crystal & space group & theory & bulk modulus [GPa] \\
\hline
Mg2Zn2SnSiO8 & C2/m & rigid-ion Morse (force field) & 154 \\
monoclinic Sn$_{3}$S$_{4}$Se$_{2}$ & #12 & DFT (LDA) & 40 \\
tetragonal Yb$_{2}$PdPt$_{5}$ & #139 & DFT-r2SCAN & 173 \\
monoclinic HgAl$_{2}$Se$_{2}$ & #12 & DFT-r2SCAN & 20 \\
tetragonal CaTaNbRu$_{3}$ & #139 & DFT-HSE06 & 153 \\
monoclinic AgGaSeS & #7 & SevenNet-0 (machine-learned potential) & 49 \\
monoclinic La$_{2}$Ru$_{2}$Al & #15 & DFT-r2SCAN & 84 \\
Mn2NiO8 & P-3 & rVV10 & 27 \\
trigonal NiPt$_{7}$Sn$_{8}$ & #164 & PET-OMat-S (machine-learned potential) & 119 \\
AgAl3In2Se8 & P-4 & DFT-PBEsol & 33 \\
monoclinic RbLiCd$_{3}$O$_{4}$ & #8 & DFT-PBEsol & 74 \\
CsI2 & C2/m & DFT-r2SCAN & 8 \\